Compound	Space group	Case	Theory	Remark	Highest optical phonon frequency at Γ [cm⁻¹]
HgMg3Se3Te	P3m1	-1.2% biaxial strain in the (11-20) plane	PET-OMat-S+D3(BJ) (machine-learned potential)	without LO-TO splitting	290